- LiUSiO5 in Pnma: r²SCAN largest atomic magnetic moment 0.89 Bohr magnetons, saturation magnetization 0.00 T, energy gain of the FM state over the most stable alternative spin configuration -4 meV per magnetic atom
- K3H2(OH) in Cm, monoclinic: rev-vdW-DF2 mean atomic volume 18.8 Å3/atom
- Li5MgSi2 in P-4m2, tetragonal: r²SCAN ω_log (r2SCAN) 26.1 meV, λ⟨ω²⟩ (r2SCAN) 297 meV²
- ZnTi2SnO6 in P-3, trigonal: r²SCAN static dielectric constant ε0 20.3